Relaxed structures from a DFT study of Hf on Al's site next to Si on Al's site in Al2O3 (C2/m)

They can include metastable forms and reference structures, such as a clean host or a free molecule. Learned potentials proposed many of the starting structures, and made any amorphous part.

A periodic cell (Al74HfO114Si), relaxed in HSE06:
190
Lattice="1.3653 11.6324 -5.4461 -10.4372 5.8162 -5.4461 3.1706 7.2702 10.8922" pbc="T T T"
Al -8.398 14.531 -9.278
Al -8.396 17.432 -9.276
O -8.009 11.636 -7.552
O -7.987 14.536 -7.572
O -7.985 17.438 -7.571
Al -5.217 13.064 -7.083
Al -5.167 15.994 -7.064
O -4.274 14.502 -6.862
O -4.275 11.62 -6.775
Al -8.339 10.188 -6.412
Al -8.315 13.096 -6.422
Al -8.3 15.989 -6.437
O -6.498 10.19 -5.802
O -0.588 11.597 -5.823
O -6.467 13.106 -5.797
O -6.451 15.993 -5.801
O -6.462 18.884 -5.799
O -8.493 8.737 -5.067
O -2.585 10.165 -5.085
O -8.476 11.655 -5.064
O -2.573 13.047 -5.093
O -8.452 14.558 -5.078
Al -6.666 5.825 -4.457
Al -6.665 8.747 -4.456
Al -0.743 10.141 -4.459
Al -0.735 12.986 -4.489
Al -6.627 20.341 -4.451
Al -6.634 11.655 -4.447
Al -6.604 14.572 -4.445
Al -6.602 17.417 -4.442
O -4.827 8.758 -4.145
O 1.104 10.164 -4.124
O -4.793 11.681 -4.121
O 1.105 13.062 -4.132
O -4.692 14.67 -4.074
O -4.69 17.32 -4.075
Al -3.897 7.298 -3.886
Al -3.88 10.207 -3.843
Al -3.829 13.133 -3.825
Si -3.681 15.994 -3.627
O -6.961 4.363 -3.33
O -6.988 7.294 -3.339
O -1.058 8.707 -3.321
O -6.966 10.205 -3.316
O -1.05 11.571 -3.32
O -6.916 13.12 -3.322
O -6.926 15.994 -3.298
O -6.906 18.877 -3.326
O -6.955 21.793 -3.318
O -1.029 14.302 -3.214
O -3.386 4.362 -2.337
O -3.488 7.314 -2.188
O -3.487 10.191 -2.137
O -3.509 13.104 -2.098
O -3.511 18.886 -2.103
O -3.796 15.993 -1.954
Al -0.664 5.828 -1.615
Al -6.58 7.292 -1.64
Al -0.647 8.724 -1.622
Al -6.572 10.184 -1.613
Al -0.653 11.611 -1.616
Al -6.592 13.072 -1.603
Al -6.537 15.996 -1.587
Al -6.582 18.925 -1.605
Al -6.563 21.817 -1.611
Al -0.645 14.482 -1.515
Al -0.649 17.502 -1.517
O -5.639 5.853 -1.418
O 0.251 4.368 -1.292
O 0.287 7.274 -1.323
O -5.639 8.735 -1.336
O 0.295 10.168 -1.323
O -5.643 11.631 -1.313
O 0.302 13.04 -1.265
O 0.239 15.992 -1.34
O -5.634 20.368 -1.315
Al -3.792 2.911 -1.184
Al -3.791 5.816 -1.185
O -5.69 14.504 -1.241
O -5.688 17.487 -1.244
Al -3.802 8.735 -1.005
Al -3.8 11.631 -0.999
Al 2.139 13.064 -0.975
Al -3.794 20.361 -1.005
Al -3.865 14.505 -0.899
Al -3.865 17.483 -0.902
O -1.993 2.814 -0.415
O -1.991 5.914 -0.419
O -1.95 8.763 -0.389
O -7.861 10.168 -0.365
O -1.957 11.646 -0.376
O -7.877 13.065 -0.356
O -1.987 14.545 -0.344
O -1.991 17.436 -0.348
O -4.079 4.364 -0.102
O -3.938 7.311 0.346
O -3.948 10.194 0.353
O 1.992 11.62 0.372
O -3.959 13.079 0.394
O 1.963 14.528 0.374
O -3.963 18.902 0.393
O -3.945 21.809 0.357
O -3.966 15.989 0.46
Al -2.099 7.37 0.95
Al -2.108 10.215 0.977
Al -8.025 11.62 0.997
Al -2.118 13.093 1.007
Al -2.14 15.991 1.026
Al -2.13 18.895 1.001
Hf -2.471 4.362 1.126
O -0.258 7.298 1.303
O -6.152 8.683 1.32
O -0.261 10.194 1.306
O -6.184 11.613 1.325
O -0.273 13.094 1.322
O -0.284 15.987 1.313
O -0.292 18.881 1.308
O -6.172 20.357 1.327
O -0.269 4.363 1.383
O -6.192 14.528 1.355
O -6.191 17.45 1.359
Al 0.65 2.902 1.626
Al 0.651 5.825 1.617
Al -5.192 7.227 1.616
Al 0.681 8.743 1.601
Al -5.239 10.157 1.6
Al 0.678 11.643 1.59
Al -5.262 13.071 1.627
Al 0.665 14.544 1.612
Al 0.652 17.439 1.62
Al -5.255 18.901 1.639
Al -5.276 15.989 1.661
O -2.416 8.786 2.115
O -2.429 11.645 2.12
O -2.428 14.532 2.146
O -2.432 17.448 2.146
O -2.45 20.344 2.107
O -2.395 6.055 2.228
O 1.058 2.891 3.336
O 1.052 5.827 3.328
O 1.081 8.729 3.306
O -4.843 10.176 3.307
O 1.092 11.643 3.288
O -4.844 13.086 3.323
O 1.076 14.544 3.31
O 1.054 17.438 3.319
O 1.048 20.314 3.261
O -4.858 16.003 3.352
Al -2.027 8.748 3.822
Al -2.029 11.636 3.82
Al -2.032 14.533 3.845
Al -2.036 17.437 3.847
O -1.077 10.194 4.105
O -6.99 11.633 4.121
O -1.085 13.083 4.111
O -6.995 14.537 4.127
O -1.095 15.985 4.123
O -1.073 7.316 4.172
Al 0.772 10.188 4.422
Al -5.151 11.629 4.444
Al 0.758 13.088 4.429
Al 0.747 4.358 4.453
Al 0.757 7.284 4.457
Al -5.161 14.541 4.464
Al 0.745 15.991 4.454
Al 0.732 18.895 4.451
O -3.332 8.714 5.059
O 2.58 10.178 5.084
O -3.323 11.63 5.063
O 2.568 13.107 5.081
O -3.333 14.548 5.075
O 2.581 15.992 5.078
O 0.601 11.636 5.749
O 0.576 5.795 5.817
O 0.597 8.727 5.803
O -5.309 13.081 5.809
O 0.585 14.546 5.795
Al 2.415 8.722 6.445
Al -3.494 10.175 6.429
Al 2.415 11.63 6.443
Al 2.421 14.531 6.436
O -1.657 10.161 6.71
O -1.658 13.11 6.714
Al -0.733 11.636 6.917
Al -0.722 8.708 7.007
O 2.1 7.258 7.574
O 2.118 10.173 7.574
O 2.119 13.09 7.569
Al 2.512 7.268 9.275
Al 2.505 10.175 9.283

A periodic cell (Al74HfO114Si, charge -1, net moment 1 μB), relaxed in HSE06:
190
Lattice="1.3653 11.6324 -5.4461 -10.4372 5.8162 -5.4461 3.1706 7.2702 10.8922" pbc="T T T"
Al -8.391 17.429 -9.273
O -8.015 11.641 -7.551
O -7.994 14.544 -7.572
O -7.993 17.45 -7.566
Al -5.216 13.062 -7.089
Al -5.159 15.993 -7.06
O -4.273 14.499 -6.86
O -4.283 11.611 -6.785
Al -2.418 14.546 -6.587
Al -8.346 10.193 -6.408
Al -8.321 13.102 -6.422
Al -8.305 16.003 -6.435
O -6.5 10.19 -5.806
O -0.586 11.583 -5.838
O -6.471 13.106 -5.805
O -6.453 15.997 -5.804
O -6.458 18.878 -5.79
O -8.493 8.739 -5.063
O -2.59 10.157 -5.095
O -8.478 11.655 -5.066
O -2.591 13.025 -5.121
O -8.451 14.567 -5.079
Al -6.661 5.821 -4.457
Al -6.665 8.746 -4.458
Al -0.743 10.133 -4.466
Al -6.633 11.659 -4.453
Al -0.726 12.968 -4.525
Al -6.603 14.576 -4.447
Al -6.6 17.425 -4.443
Al -6.619 20.337 -4.44
O -4.827 8.757 -4.149
O 1.11 10.16 -4.131
O -4.794 11.686 -4.128
O 1.124 13.056 -4.143
O -4.707 14.663 -4.085
O -4.702 17.331 -4.082
Al -3.9 7.296 -3.882
Al -3.883 10.21 -3.853
Al -3.82 13.138 -3.832
Si -3.7 15.995 -3.625
O -6.96 4.36 -3.329
O -6.981 7.289 -3.342
O -1.056 8.704 -3.327
O -6.96 10.206 -3.325
O -1.043 11.547 -3.337
O -6.923 13.122 -3.329
O -1.057 14.18 -3.262
O -6.923 15.999 -3.294
O -6.905 18.877 -3.315
O -6.943 21.796 -3.311
O -3.391 4.362 -2.309
O -3.49 7.311 -2.189
O -9.325 8.704 -2.108
O -3.499 10.195 -2.146
O -3.527 13.104 -2.102
O -3.527 18.886 -2.102
O -3.908 15.994 -1.957
Al -0.681 2.914 -1.596
Al -0.676 5.838 -1.602
Al -6.585 7.288 -1.638
Al -0.638 8.752 -1.63
Al -6.575 10.184 -1.619
Al -0.644 11.672 -1.633
Al -6.615 13.066 -1.606
Al -0.696 14.603 -1.596
Al -6.517 15.997 -1.582
Al -0.703 17.381 -1.604
Al -6.589 18.934 -1.597
Al -6.559 21.824 -1.607
O -5.637 5.853 -1.419
O 0.244 4.376 -1.281
O 0.284 7.29 -1.33
O -5.647 8.736 -1.347
O 0.293 10.205 -1.329
O -5.653 11.632 -1.318
O 0.283 13.12 -1.28
O -5.636 20.374 -1.308
O -5.712 14.485 -1.223
O 0.359 15.992 -1.232
O -5.707 17.504 -1.214
Al -3.782 5.815 -1.144
Al -3.81 8.736 -1.018
Al -3.807 11.635 -1.005
Al 2.117 13.087 -0.972
Al -3.792 20.359 -1.007
Al -3.877 14.505 -0.902
Al -3.873 17.481 -0.902
O -1.997 2.804 -0.407
O -1.994 5.93 -0.413
O -1.947 8.783 -0.406
O -7.844 10.169 -0.353
O -1.956 11.657 -0.388
O -7.883 13.071 -0.346
O -2.003 14.549 -0.343
O -2.008 17.434 -0.346
O -4.101 4.366 -0.054
O -3.954 7.336 0.317
O -3.951 10.205 0.343
O 1.988 11.628 0.374
O -3.965 13.077 0.391
O 1.993 14.517 0.398
O -3.968 18.908 0.393
O -3.942 21.807 0.356
O -3.981 15.989 0.463
Al -2.088 7.395 0.91
Al -2.103 10.231 0.965
Al -8.02 11.628 1.007
Al -2.114 13.103 0.989
Al -2.147 15.99 1.012
Al -2.126 18.887 0.983
Hf -2.494 4.365 1.26
O -0.238 7.305 1.29
O -6.145 8.683 1.324
O -0.254 10.198 1.301
O -6.18 11.616 1.329
O -0.272 13.094 1.323
O -0.295 15.987 1.334
O -0.294 18.886 1.309
O -6.175 20.357 1.327
O -0.265 4.364 1.428
O -6.195 14.531 1.366
O -6.197 17.452 1.373
Al 0.654 2.899 1.64
Al 0.657 5.829 1.631
Al -5.178 7.223 1.612
Al 0.687 8.748 1.605
Al -5.235 10.158 1.596
Al 0.677 11.647 1.593
Al -5.26 13.076 1.626
Al 0.664 14.547 1.598
Al 0.647 17.439 1.602
Al -5.257 18.901 1.64
Al -5.224 21.799 1.613
Al -5.281 15.991 1.668
O -2.41 8.815 2.095
O -2.423 11.654 2.113
O -2.437 14.531 2.143
O -2.443 17.447 2.14
O -2.448 20.342 2.1
O -2.425 6.183 2.176
O 1.107 5.832 3.33
O 1.07 8.719 3.313
O -4.845 10.178 3.306
O 1.081 11.636 3.295
O -4.845 13.09 3.325
O 1.068 14.538 3.305
O 1.046 17.435 3.308
O 1.045 20.319 3.263
O -4.859 16.009 3.358
Al -2.019 8.689 3.802
Al -2.025 11.611 3.814
Al -2.035 14.522 3.839
Al -2.043 17.429 3.838
O -1.084 10.16 4.103
O -6.984 11.638 4.124
O -1.091 13.069 4.111
O -6.993 14.547 4.128
O -1.103 15.977 4.122
O -1.095 7.236 4.156
Al 0.765 10.177 4.429
Al -5.147 11.63 4.443
Al 0.75 13.084 4.431
Al 0.739 15.99 4.444
Al 0.724 18.893 4.437
Al 0.79 4.358 4.463
Al 0.731 7.262 4.463
Al -5.163 14.545 4.467
O -3.329 8.708 5.05
O 2.579 10.178 5.085
O -3.32 11.624 5.059
O 2.557 13.111 5.086
O -3.333 14.545 5.073
O 2.578 15.989 5.074
O 0.602 5.808 5.841
O 0.588 8.725 5.805
O 0.595 11.632 5.759
O -5.303 13.076 5.81
O 0.579 14.544 5.794
Al 2.413 8.723 6.442
Al -3.488 10.171 6.423
Al 2.411 11.627 6.448
Al 2.416 14.527 6.439
O -1.656 10.166 6.714
O -1.656 13.106 6.714
Al -0.729 11.636 6.942
Al -0.726 8.711 7.013
O 2.109 7.266 7.581
O 2.115 10.174 7.579
O 2.116 13.09 7.574
Al 2.522 7.275 9.275

A periodic cell (Al74HfO114Si, charge -2), relaxed in HSE06:
190
Lattice="1.3653 11.6324 -5.4461 -10.4372 5.8162 -5.4461 3.1706 7.2702 10.8922" pbc="T T T"
Al -8.389 17.429 -9.266
O -7.997 14.551 -7.568
O -7.99 17.459 -7.561
O -8.019 11.646 -7.544
Al -5.213 13.056 -7.091
Al -5.151 15.989 -7.055
O -4.271 14.492 -6.863
O -4.287 11.601 -6.79
Al -2.411 14.546 -6.567
Al -8.349 10.197 -6.399
Al -8.322 13.107 -6.416
Al -8.307 16.015 -6.431
O -6.501 10.189 -5.803
O -0.582 11.573 -5.844
O -6.472 13.104 -5.808
O -6.451 15.996 -5.804
O -6.448 18.87 -5.78
O -8.491 8.739 -5.054
O -2.59 10.15 -5.101
O -8.478 11.655 -5.06
O -2.602 13.008 -5.146
O -8.449 14.571 -5.076
Al -6.657 5.815 -4.454
Al -6.663 8.744 -4.454
Al -0.743 10.129 -4.468
Al -6.628 11.661 -4.452
Al -0.726 12.959 -4.544
Al -6.598 14.577 -4.444
Al -6.592 17.428 -4.44
Al -6.604 20.327 -4.423
O -4.826 8.756 -4.149
O 1.116 10.158 -4.131
O -4.789 11.689 -4.13
O 1.131 13.055 -4.142
O -4.714 14.654 -4.091
O -4.702 17.334 -4.086
Al -3.9 7.294 -3.882
Al -3.882 10.212 -3.858
Al -3.803 13.143 -3.833
Si -3.707 15.992 -3.623
O -6.954 4.354 -3.327
O -6.975 7.285 -3.341
O -1.053 8.703 -3.328
O -6.954 10.207 -3.326
O -1.042 11.532 -3.346
O -6.924 13.122 -3.33
O -1.108 14.113 -3.287
O -6.912 15.999 -3.287
O -6.89 18.869 -3.3
O -6.925 21.796 -3.3
O -3.389 4.36 -2.3
O -3.489 7.308 -2.194
O -3.505 10.195 -2.15
O -9.283 8.704 -2.1
O -3.538 13.1 -2.1
O -3.538 18.887 -2.096
O -3.975 15.992 -1.958
Al -0.731 14.74 -1.657
Al -0.736 17.246 -1.663
Al -0.682 2.919 -1.591
Al -0.676 5.849 -1.597
Al -6.587 7.283 -1.633
Al -0.63 8.777 -1.633
Al -6.577 10.182 -1.619
Al -0.64 11.729 -1.646
Al -6.624 13.061 -1.604
Al -6.484 15.995 -1.577
Al -6.582 18.936 -1.586
Al -6.552 21.827 -1.598
O -5.633 5.851 -1.425
O -5.651 8.735 -1.354
O 0.243 4.383 -1.273
O 0.285 7.306 -1.331
O 0.292 10.237 -1.333
O -5.658 11.629 -1.318
O 0.28 13.179 -1.299
O -5.633 20.379 -1.296
O -5.716 14.468 -1.206
O -5.708 17.513 -1.184
Al -3.774 5.811 -1.126
O 0.447 15.989 -1.055
Al -3.813 8.735 -1.027
Al -3.809 11.636 -1.003
Al 2.1 13.105 -0.964
Al -3.788 20.355 -1.002
Al -3.87 14.503 -0.901
Al -3.863 17.477 -0.897
O -1.995 2.79 -0.412
O -1.992 5.944 -0.42
O -1.944 8.794 -0.416
O -1.953 11.662 -0.394
O -7.826 10.167 -0.335
O -7.879 13.076 -0.335
O -2.015 14.54 -0.322
O -2.019 17.441 -0.324
O -4.114 4.364 -0.04
O -3.965 7.35 0.29
O -3.952 10.209 0.338
O 1.991 11.628 0.379
O -3.969 13.067 0.393
O 2.029 14.491 0.432
O -3.972 18.917 0.399
O -3.937 21.806 0.36
O -3.989 15.988 0.468
Al -2.087 7.403 0.89
Al -2.097 10.238 0.957
Al -8.01 11.635 1.023
Al -2.109 13.111 0.979
Al -2.15 15.987 1.009
Al -2.123 18.874 0.975
Hf -2.504 4.364 1.342
O -0.231 7.3 1.29
O -6.131 8.676 1.332
O -0.247 10.196 1.299
O -6.171 11.616 1.338
O -0.269 13.09 1.325
O -0.293 18.886 1.31
O -6.174 20.358 1.332
O -6.189 14.534 1.378
O -0.313 15.984 1.394
O -6.197 17.453 1.388
O -0.258 4.363 1.456
Al 0.662 5.828 1.649
Al -5.155 7.213 1.614
Al 0.688 8.744 1.61
Al -5.227 10.155 1.598
Al 0.679 11.646 1.595
Al -5.254 13.078 1.631
Al 0.664 14.547 1.586
Al 0.644 17.433 1.589
Al -5.254 18.903 1.645
Al -5.22 21.798 1.615
Al 0.658 2.897 1.659
Al -5.277 15.994 1.677
O -2.482 6.249 2.149
O -2.407 8.83 2.083
O -2.417 11.656 2.11
O -2.46 17.444 2.149
O -2.444 20.338 2.097
O -2.452 14.525 2.152
O 1.149 5.828 3.338
O 1.071 8.706 3.318
O -4.845 10.178 3.31
O 1.076 11.627 3.298
O -4.846 13.091 3.332
O 1.067 14.53 3.303
O 1.046 17.432 3.303
O 1.045 20.319 3.259
O -4.86 16.013 3.368
Al -2.013 8.633 3.787
Al -2.018 11.585 3.81
Al -2.033 14.509 3.839
Al -2.046 17.418 3.838
O -1.099 7.176 4.136
O -1.085 10.128 4.101
O -6.978 11.641 4.133
O -1.091 13.053 4.113
O -6.987 14.554 4.137
O -1.107 15.967 4.132
Al 0.766 10.163 4.43
Al -5.14 11.629 4.447
Al 0.75 13.078 4.429
Al 0.738 15.985 4.435
Al 0.721 18.889 4.425
Al 0.829 4.356 4.484
Al 0.714 7.241 4.471
Al -5.16 14.547 4.475
O -3.325 8.703 5.045
O 2.589 10.177 5.084
O -3.315 11.619 5.059
O 2.557 13.111 5.09
O -3.331 14.542 5.077
O 2.579 15.986 5.074
O 0.589 8.725 5.807
O 0.597 11.627 5.762
O -5.298 13.072 5.816
O 0.579 14.541 5.794
O 0.636 5.832 5.876
Al 2.421 8.722 6.44
Al -3.481 10.163 6.42
Al 2.415 11.624 6.449
Al 2.415 14.525 6.442
O -1.652 10.167 6.714
O -1.652 13.101 6.713
Al -0.726 8.709 7.013
Al -0.723 11.633 6.95
O 2.128 7.276 7.593
O 2.121 10.175 7.581
O 2.12 13.089 7.577
Al 2.534 7.281 9.282

A periodic cell (Al74HfO114Si), relaxed in DD-r2SCAN (33.2% exact exchange):
190
Lattice="1.3586 11.5454 -5.41 -10.3475 5.7727 -5.41 3.1359 7.2159 10.82" pbc="T T T"
Al -8.316 14.422 -9.212
Al -8.313 17.3 -9.21
O -7.931 11.55 -7.498
O -7.909 14.427 -7.517
O -7.906 17.307 -7.516
Al -5.172 12.964 -7.033
Al -5.12 15.874 -7.014
O -4.233 14.392 -6.817
O -4.232 11.532 -6.728
Al -8.263 10.111 -6.366
Al -8.239 12.998 -6.374
Al -8.223 15.869 -6.389
O -6.437 10.114 -5.758
O -0.576 11.51 -5.778
O -6.406 13.008 -5.752
O -6.389 15.874 -5.756
O -6.401 18.743 -5.753
O -2.549 12.952 -5.058
O -8.418 8.671 -5.032
O -2.559 10.089 -5.049
O -8.401 11.568 -5.029
O -8.376 14.449 -5.041
Al -0.722 12.888 -4.453
Al -6.607 5.781 -4.424
Al -6.606 8.681 -4.424
Al -0.732 10.064 -4.426
Al -6.575 11.567 -4.414
Al -6.543 14.462 -4.413
Al -6.541 17.288 -4.409
Al -6.569 20.19 -4.417
O -4.783 8.691 -4.111
O 1.099 10.088 -4.091
O -4.75 11.591 -4.089
O 1.104 12.962 -4.1
O -4.646 14.559 -4.045
O -4.645 17.192 -4.046
Al -3.857 7.243 -3.854
Al -3.841 10.129 -3.814
Al -3.792 13.032 -3.796
Si -3.645 15.875 -3.608
O -6.905 4.33 -3.304
O -6.932 7.24 -3.313
O -1.049 8.641 -3.294
O -6.909 10.127 -3.29
O -1.041 11.483 -3.294
O -6.858 13.022 -3.296
O -6.864 15.875 -3.272
O -6.848 18.736 -3.299
O -6.899 21.631 -3.291
O -1.012 14.187 -3.185
O -3.355 4.329 -2.308
O -3.452 7.259 -2.168
O -3.45 10.116 -2.119
O -3.474 13.007 -2.083
O -3.476 18.744 -2.087
O -3.766 15.874 -1.946
Al -0.661 2.884 -1.593
Al -0.66 5.784 -1.599
Al -6.528 7.238 -1.626
Al -0.641 8.658 -1.607
Al -6.518 10.108 -1.598
Al -0.646 11.524 -1.601
Al -6.538 12.974 -1.588
Al -6.484 15.877 -1.572
Al -6.53 18.784 -1.59
Al -6.509 21.655 -1.596
Al -0.636 14.371 -1.499
Al -0.64 17.373 -1.502
O -5.591 5.811 -1.409
O 0.252 4.336 -1.28
O 0.288 7.219 -1.311
O -5.589 8.67 -1.325
O 0.298 10.091 -1.311
O -5.593 11.544 -1.302
O 0.306 12.94 -1.251
O 0.242 15.873 -1.329
O -5.585 20.216 -1.304
Al -3.762 2.886 -1.164
Al -3.761 5.774 -1.166
O -5.641 14.395 -1.229
O -5.639 17.357 -1.232
Al -3.766 8.67 -0.995
Al -3.766 11.545 -0.988
Al 2.126 12.965 -0.963
Al -3.76 20.208 -0.993
Al -3.83 14.398 -0.892
Al -3.831 17.35 -0.896
O -1.977 2.795 -0.405
O -1.975 5.868 -0.409
O -1.931 8.697 -0.379
O -7.794 10.092 -0.357
O -1.937 11.559 -0.368
O -7.809 12.968 -0.347
O -1.967 14.437 -0.338
O -1.972 17.305 -0.342
O -4.062 4.331 -0.088
O -3.906 7.254 0.346
O -3.915 10.118 0.353
O 1.978 11.533 0.374
O -3.926 12.981 0.392
O 1.948 14.42 0.375
O -3.93 18.761 0.391
O -3.913 21.646 0.356
O -3.935 15.87 0.455
Al -2.08 7.317 0.949
Al -2.09 10.14 0.974
Al -7.959 11.534 0.995
Al -2.102 12.995 1.004
Al -2.123 15.872 1.021
Al -2.114 18.754 0.996
Hf -2.449 4.329 1.128
O -0.253 7.246 1.298
O -6.103 8.621 1.317
O -0.258 10.119 1.304
O -6.133 11.527 1.322
O -0.271 12.996 1.319
O -0.281 15.868 1.309
O -0.29 18.74 1.305
O -6.122 20.204 1.325
O -0.261 4.331 1.382
O -6.142 14.42 1.352
O -6.141 17.32 1.357
Al 0.65 2.878 1.62
Al 0.651 5.783 1.611
Al -5.149 7.176 1.609
Al 0.682 8.68 1.595
Al -5.193 10.083 1.593
Al 0.676 11.557 1.585
Al -5.215 12.974 1.62
Al 0.663 14.435 1.607
Al 0.651 17.309 1.613
Al -5.208 18.76 1.632
Al -5.23 15.87 1.653
O -2.401 8.723 2.105
O -2.413 11.559 2.11
O -2.413 14.425 2.134
O -2.417 17.318 2.134
O -2.435 20.192 2.096
O -2.37 6.019 2.221
O 1.042 20.162 3.245
O 1.054 2.868 3.319
O 1.049 5.785 3.31
O 1.078 8.665 3.289
O -4.8 10.1 3.289
O 1.086 11.556 3.272
O -4.801 12.989 3.304
O 1.071 14.435 3.292
O -4.814 15.884 3.332
O 1.049 17.307 3.3
Al -2.014 8.683 3.8
Al -2.017 11.55 3.799
Al -2.02 14.425 3.823
Al -2.024 17.306 3.825
O -1.063 7.264 4.15
O -1.068 10.119 4.081
O -6.934 11.547 4.096
O -1.077 12.986 4.086
O -6.939 14.43 4.102
O -1.087 15.865 4.097
Al 0.741 4.325 4.427
Al 0.751 7.23 4.433
Al 0.765 10.112 4.4
Al -5.11 11.543 4.419
Al 0.751 12.99 4.406
Al -5.119 14.432 4.438
Al 0.739 15.872 4.429
Al 0.726 18.753 4.425
O -3.306 8.648 5.031
O -3.296 11.543 5.036
O -3.307 14.439 5.047
O 2.558 10.102 5.058
O 2.545 13.009 5.055
O 2.558 15.872 5.051
O 0.591 11.549 5.717
O 0.567 5.752 5.781
O 0.588 8.663 5.768
O -5.269 12.982 5.772
O 0.576 14.437 5.759
Al 2.391 8.658 6.407
Al -3.47 10.099 6.39
Al 2.39 11.543 6.405
Al 2.397 14.422 6.398
O -1.647 10.085 6.673
O -1.648 13.011 6.677
Al -0.728 11.548 6.882
Al -0.717 8.643 6.966
O 2.074 7.204 7.529
O 2.091 10.098 7.53
O 2.091 12.992 7.525
Al 2.483 7.214 9.218

A periodic cell (Al74HfO114Si, charge -1, net moment 1 μB), relaxed in DD-r2SCAN (33.2% exact exchange):
190
Lattice="1.3586 11.5454 -5.41 -10.3475 5.7727 -5.41 3.1359 7.2159 10.82" pbc="T T T"
Al -8.313 14.419 -9.213
Al -8.307 17.297 -9.206
O -7.935 11.554 -7.496
O -7.916 14.435 -7.516
O -7.912 17.319 -7.511
Al -5.17 12.962 -7.038
Al -5.111 15.873 -7.009
O -4.231 14.388 -6.814
O -4.24 11.523 -6.738
Al -2.395 14.434 -6.53
Al -8.269 10.116 -6.36
Al -8.244 13.003 -6.373
Al -8.227 15.882 -6.386
O -6.439 10.114 -5.761
O -0.573 11.496 -5.792
O -6.41 13.008 -5.759
O -6.391 15.877 -5.759
O -6.396 18.738 -5.744
O -2.563 10.081 -5.059
O -2.565 12.929 -5.085
O -8.417 8.672 -5.028
O -8.403 11.568 -5.029
O -8.374 14.459 -5.042
Al -0.713 12.869 -4.488
Al -6.601 5.776 -4.424
Al -6.605 8.679 -4.424
Al -0.732 10.056 -4.432
Al -6.574 11.57 -4.419
Al -6.541 14.466 -4.413
Al -6.539 17.295 -4.408
Al -6.56 20.186 -4.405
O -4.782 8.69 -4.114
O 1.107 10.083 -4.097
O -4.75 11.595 -4.095
O 1.122 12.956 -4.109
O -4.661 14.551 -4.055
O -4.656 17.203 -4.052
Al -3.859 7.24 -3.849
Al -3.842 10.132 -3.823
Al -3.782 13.037 -3.802
Si -3.664 15.876 -3.605
O -6.903 4.327 -3.302
O -6.924 7.234 -3.316
O -1.046 8.639 -3.299
O -6.903 10.129 -3.297
O -1.034 11.458 -3.309
O -6.864 13.023 -3.302
O -6.861 15.879 -3.267
O -6.846 18.736 -3.287
O -6.885 21.634 -3.282
O -1.042 14.063 -3.23
O -3.36 4.329 -2.278
O -3.452 7.255 -2.168
O -9.24 8.638 -2.088
O -3.461 10.119 -2.128
O -3.492 13.007 -2.085
O -3.492 18.745 -2.085
O -3.879 15.874 -1.948
Al -0.676 2.893 -1.578
Al -0.672 5.794 -1.584
Al -6.532 7.234 -1.623
Al -0.631 8.686 -1.614
Al -6.52 10.107 -1.604
Al -0.637 11.585 -1.618
Al -6.561 12.967 -1.59
Al -0.684 14.491 -1.581
Al -6.462 15.877 -1.566
Al -0.691 17.254 -1.588
Al -6.536 18.793 -1.581
Al -6.505 21.661 -1.59
O -5.588 5.811 -1.409
O 0.247 4.344 -1.269
O 0.285 7.235 -1.317
O -5.596 8.67 -1.335
O 0.296 10.129 -1.316
O -5.603 11.544 -1.306
O 0.289 13.019 -1.264
O -5.586 20.222 -1.295
O -5.663 14.376 -1.209
O 0.36 15.873 -1.216
O -5.658 17.374 -1.2
Al -3.752 5.773 -1.123
Al -3.773 8.671 -1.007
Al -3.772 11.549 -0.993
Al 2.106 12.988 -0.958
Al -3.758 20.206 -0.994
Al -3.842 14.399 -0.896
Al -3.839 17.348 -0.895
O -1.98 2.786 -0.393
O -1.977 5.882 -0.399
O -1.927 8.717 -0.396
O -1.935 11.571 -0.379
O -7.775 10.093 -0.343
O -7.814 12.973 -0.335
O -1.983 14.443 -0.339
O -1.987 17.302 -0.342
O -4.085 4.332 -0.038
O -3.921 7.28 0.318
O -3.917 10.129 0.343
O 1.975 11.541 0.377
O -3.931 12.98 0.39
O 1.979 14.41 0.399
O -3.934 18.766 0.393
O -3.908 21.643 0.356
O -3.949 15.87 0.459
Al -2.068 7.341 0.911
Al -2.084 10.155 0.963
Al -7.953 11.541 1.006
Al -2.096 13.006 0.985
Al -2.128 15.871 1.007
Al -2.109 18.746 0.979
Hf -2.47 4.332 1.265
O -0.233 7.252 1.288
O -6.094 8.62 1.322
O -0.25 10.123 1.3
O -6.127 11.53 1.327
O -0.27 12.997 1.321
O -0.293 15.867 1.332
O -0.291 18.745 1.308
O -6.124 20.203 1.326
O -0.256 4.332 1.429
O -6.144 14.423 1.364
O -6.146 17.321 1.372
Al 0.656 2.876 1.635
Al 0.657 5.787 1.626
Al -5.133 7.172 1.606
Al 0.687 8.684 1.6
Al -5.187 10.084 1.591
Al 0.677 11.562 1.589
Al -5.211 12.979 1.62
Al 0.663 14.438 1.594
Al 0.645 17.308 1.597
Al -5.208 18.76 1.634
Al -5.233 15.872 1.661
O -2.393 8.752 2.087
O -2.407 11.568 2.104
O -2.421 14.423 2.132
O -2.427 17.316 2.129
O -2.433 20.189 2.09
O -2.403 6.148 2.172
O 1.041 20.167 3.248
O 1.103 5.789 3.314
O 1.068 8.654 3.297
O -4.801 10.102 3.289
O 1.076 11.549 3.28
O -4.801 12.992 3.307
O 1.064 14.429 3.289
O -4.814 15.889 3.339
O 1.043 17.304 3.29
Al -2.005 8.624 3.782
Al -2.011 11.524 3.794
Al -2.022 14.413 3.817
Al -2.031 17.298 3.816
O -1.083 7.184 4.136
O -1.074 10.084 4.08
O -6.927 11.552 4.1
O -1.082 12.971 4.087
O -6.937 14.44 4.105
O -1.094 15.857 4.097
Al 0.785 4.326 4.441
Al 0.727 7.209 4.441
Al 0.759 10.1 4.407
Al -5.104 11.543 4.42
Al 0.743 12.987 4.409
Al -5.12 14.436 4.443
Al 0.733 15.869 4.42
Al 0.718 18.751 4.412
O -3.302 8.642 5.023
O -3.293 11.537 5.033
O -3.306 14.436 5.046
O 2.556 15.869 5.048
O 2.558 10.102 5.06
O 2.535 13.012 5.062
O 0.586 11.545 5.728
O 0.595 5.764 5.806
O 0.58 8.66 5.771
O -5.262 12.977 5.774
O 0.571 14.435 5.759
Al 2.39 8.658 6.406
Al -3.463 10.094 6.385
Al 2.387 11.54 6.412
Al 2.392 14.418 6.402
O -1.646 10.09 6.678
O -1.645 13.006 6.679
Al -0.723 11.548 6.908
Al -0.721 8.646 6.974
O 2.083 7.211 7.537
O 2.089 10.098 7.536
O 2.089 12.992 7.532
Al 2.494 7.221 9.219
